We ran PBEsol on W₂Si₃C₅ in No. 119 and found that its atomic volume is 11.4 Å3/atom.

We ran MACE-MPA-0 (machine-learned potential) on MoReCu₂O₆ in No. 148 and found that its second-order elastic constant C44 is 68.19 GPa.

We ran r2SCAN on TaFeF₆ in No. 132 and found that its maximum atom-resolved spin moment is 3.620 μB.

When PdNiSn2 in P21/m is calculated with PBEsol, the mean distance between the Sn site and its first-shell neighbors is 2.725 Å.